Simulation summary

- water-solvated [MoO(HPO4)(H2O)4] complex, octahedral, singlet, ligand bound by 1 phosphoryl O, protonated at phosphoryl O; ligand, in any protonation state: phosphate: B3LYP-D4/C-PCM with 12 explicit outer waters mean bond length from Mo to the ligand's phosphoryl O 2.096 Å, mean bond length from Mo to oxo 1.679 Å, mean bond length from Mo to water 2.214 Å, number of hydrogen bonds donated to the outer waters 7, number of hydrogen bonds accepted from the outer waters 7